DFT results

## cubic MgScIr₄ [F4̄3m, No. 216], +0.5% uniaxial strain along [111]
HSE12s+SOC results
near-Fermi-level density of states (DOS, window half-width ≈ 0.2 eV): 0.706 states/eV per atom